First-principles data

We ran r²SCAN on Ta2FeIr9 in P4/mmm and found that its Bader volume averaged over Ta sites is 11.0 Å^3, its Bader volume averaged over Fe sites is 9.3 Å^3 and its Bader volume averaged over Ir sites is 15.9 Å^3. We ran r2SCAN+U on Sr12Fe8O27 in P-1, no. 2 and found that its elastic tensor component C11 is 221 GPa, its elastic tensor component C12 is 87.5 GPa, its elastic tensor component C13 is 86.3 GPa, its elastic tensor component C22 is 228 GPa, its elastic tensor component C23 is 84.7 GPa and its elastic tensor component C33 is 228 GPa. We ran r2SCAN+rVV10 on C13H17ClN4O4 in P21, no. 4 and found that its N 2p orbital occupancy per atom is 3.3, its centre of gravity of the occupied N 2p states with respect to the top of the valence band is -4.92 eV, its Cl 3p orbital occupancy per atom is 5.2 and its centre of gravity of the occupied Cl 3p states with respect to the top of the valence band is -2.35 eV. We ran r²SCAN on TiCuZn in P-62m, no. 189 and found that its plasma frequency is 2.83 eV, its root-mean-square Fermi velocity is 2.94 ×10⁵ m/s, its λ × ρ_0 is 20.0 ×10⁻¹⁶ Ω m², its ħω_p,min is 1.80 eV, its maximum plasma energy ħω_p is 4.18 eV and its best-axis ρλ is 10.0 ×10⁻¹⁶ Ω m². When GeNb4Te4 in Pbam, no. 55 is calculated with r2SCAN+rVV10, the D(E_F) with spin-orbit interaction is 0.13 per eV per atom. When Ag2Au2In in C2/m, no. 12 is calculated with r²SCAN, the interband ε_2 averaged over 800–2500 nm is 37. We ran r2SCAN+rVV10 on C15H15NO in P21, no. 4 and found that its electric field gradient V_zz at O is 16.2 ×10²¹ V/m², its η_Q(O) is 0.96, its O NQCC (absolute value) is 10.0 MHz, its frequency of the uppermost O NQR line is 2.67 MHz, its electric field gradient V_zz at N is -6.74 ×10²¹ V/m² and its η_Q(N) is 0.79. We ran r2SCAN+U on BaSrCeFeO6 in F-43m, no. 216 and found that its d_NN(Fe–O) is 1.95 Å, its d_NN(Ce–O) is 2.19 Å, its d_NN(Ba–O) is 2.94 Å and its d_NN(Sr–O) is 2.94 Å. We ran r²SCAN on Ca5Sn3 in P63/mcm, no. 193 and found that its resistivity–mean free path product along the worst axis is 64.8 ×10⁻¹⁶ Ω m². When C8H8N2O4 in P-1, no. 2 is calculated with r2SCAN+rVV10, the calculated VBM–CBM gap is 2.28 eV. We ran r²SCAN on BaLaCuSi3 in Fmmm, no. 69 and found that its cell volume per atom is 23.3 Å³/atom. We ran r²SCAN on TiCoPdAl in F-43m, no. 216 and found that its cell volume per atom is 13.9 Å³/atom. We ran r²SCAN on the 155Gd Mössbauer spectrum of Gd2Sc2Si2C in I4/mmm, no. 139 and found that its Gd isomer shift relative to the SmPd3 source is 0.45 mm/s, its Gd quadrupole coupling constant is -7.19 mm/s, its electric field gradient V_zz at Gd is -16.3 ×10²¹ V/m² and its η_Q(Gd) is 0.01. We ran r2SCAN+U on Ti2O3F in Pnnm, no. 58 and found that its bulk/shear modulus ratio is 1.93, its longitudinal sound velocity v_L is 9.28 km s⁻¹, its v_t is 5.14 km s⁻¹, its Debye-averaged speed of sound is 5.72 km s⁻¹, its Debye temperature is 776 K and its lower limit of lattice thermal conductivity is 2.3 W/(m·K). When HfTa2Ru3 in P4/mmm, no. 123 is calculated with r²SCAN, the d_NN(Ta–Ru) is 2.73 Å and the d_NN(Hf–Ru) is 2.79 Å. We ran r²SCAN on YSF in P63/mmc, no. 194 and found that its Y 4d orbital occupancy per atom is 1.4, its centre of gravity of the occupied Y 4d states with respect to the top of the valence band is -3.38 eV, its S 3p orbital occupancy per atom is 4.8, its centre of gravity of the occupied S 3p states with respect to the top of the valence band is -1.52 eV, its F 2p orbital occupancy per atom is 5.6 and its centre of gravity of the occupied F 2p states with respect to the top of the valence band is -4.46 eV. We ran r²SCAN on Sr2PdPtGa4 in Amm2, no. 38 and found that its d_NN(Pd–Ga) is 2.58 Å, its d_NN(Pt–Ga) is 2.58 Å, its d_NN(Sr–Pd) is 3.06 Å and its d_NN(Sr–Pt) is 3.08 Å. We ran r²SCAN on Zr3Mn2Fe in P4/mmm, no. 123 and found that its absorption cross section per unit volume of a small sphere in water from 400 to 700 nm is 17 μm²/μm³ and its absorption cross section per unit volume of a small sphere in water from 700 to 1350 nm is 7.1 μm²/μm³. We ran r²SCAN on MgVPd6 in P4/mmm, no. 123 and found that its cell volume per atom is 14.8 Å³/atom. When Na2Ca3Cl8 in C2/m is calculated with r2SCAN+rVV10, the splitting of the top two valence bands is 0.01 eV. When the 193Ir Mössbauer spectrum of Sr6RhIr in Amm2, no. 38 is calculated with r2SCAN+rVV10, the Ir isomer shift relative to Ir metal is 2.16 mm/s. When W2Mn3Fe in P63/mmc, no. 194 is calculated with r²SCAN, the absolute value of the spin moment μ_S at the Fe site (SOC included) is 1.26 Bohr magnetons. When BaAu2InBi in I-4m2 is calculated with r2SCAN+rVV10, the elastic tensor component C11 is 80.1 GPa, the elastic tensor component C12 is 45.4 GPa, the elastic tensor component C13 is 60.2 GPa, the elastic tensor component C33 is 81.7 GPa, the elastic tensor component C44 is 24.2 GPa and the elastic tensor component C66 is 22.4 GPa. When TiTaW4 in Cmmm, no. 65 is calculated with r²SCAN, the real permittivity ε′ at 633 nm is 0.02 and the imaginary dielectric function ε_2(633 nm) is 25. We ran r²SCAN on the 99Ru Mössbauer spectrum of NbRuSn in P-62m, no. 189 and found that its mean IS (vs. metallic Ru) is -0.34 mm/s. We ran r²SCAN on MgHfIr2 in Fm-3m, no. 225 and found that its absorption cross section per unit volume of a small sphere in water from 400 to 700 nm is 19 μm²/μm³ and its absorption cross section per unit volume of a small sphere in water from 700 to 1350 nm is 3.3 μm²/μm³. When Cs2CeNp2Se6 in C2/m, no. 12 is calculated with r2SCAN+rVV10, the m_e* along a is 1.1 m_0 and the effective mass of electrons along the crystallographic b axis is 1.4 m_0. We ran r²SCAN on Rh2ZnIn in P4/mmm, no. 123 and found that its Bader volume averaged over Rh sites is 17.2 Å^3, its Bader volume averaged over Zn sites is 11.4 Å^3 and its Bader volume averaged over In sites is 13.9 Å^3. When TiTa5Nb2 in I4/mmm is calculated with r²SCAN, the imaginary part of the interband dielectric function at 0.5 eV is 73, the imaginary part of the interband dielectric function at 0.75 eV is 23, the imaginary part of the interband dielectric function at 1 eV is 16, the imaginary part of the interband dielectric function at 1.25 eV is 13, the imaginary part of the interband dielectric function at 1.5 eV is 10 and the imaginary part of the interband dielectric function at 2 eV is 7.7. We ran r2SCAN+U on BiMn(AsO4)2 in I-4m2, no. 119 and found that its d ln μ/d ln V of the magnetic moment μ is 0.38 and its bulk modulus is 112 GPa. We ran r2SCAN+rVV10 on PtSe2Br2 in C2/m, no. 12 and found that its E_above_hull is 0.0 meV atom⁻¹, its crystal binding energy relative to isolated atoms is 3.28 eV per atom, its density is 6.90 g/cm^3 and its E_form (SOC) is -0.372 eV per atom. We ran r²SCAN on RbK2AuO2 in Pnnm, no. 58 and found that its elastic tensor component C44 is 16.2 GPa, its elastic tensor component C55 is 13.7 GPa and its elastic tensor component C66 is 28.6 GPa.